First-principles data

We ran RPBE on r2SCAN geometries on Y migration by the vacancy mechanism in Mo3Al (Pm-3n) (on Mo's site, paired with a vacancy of Mo) (remark: not checked against measurements; activation energies built on it missed their lab check) and found that its migration energy along [010] is 4.38 eV, its upper bound on the 3D migration barrier is 4.48 eV and its highest saddle-point energy for solute jumps, relative to the most stable solute–vacancy pair is 4.38 eV.

We ran r2SCAN on r2SCAN+rVV10 geometries on a surface Hf atom (bonded to 6 O, and to S of the adsorbate; 1.6 Å below the adsorbate-free surface's top heavy atom) beside reacted COS (turned into CHO2S (with OH from the slab, on Hf)) on hydroxylated m-HfO$_2$($\bar{1}$11) with terminal and bridging OH coverages of 2.3 and 2.3 nm⁻² (θ = 0.76 nm⁻²) (remark: other products may be lower) and found that its net Bader charge of the hafnium atom in the ground state is 2.64 e and its Bader charge on Hf in the core-hole state, including the charge of the hole is 2.75 e.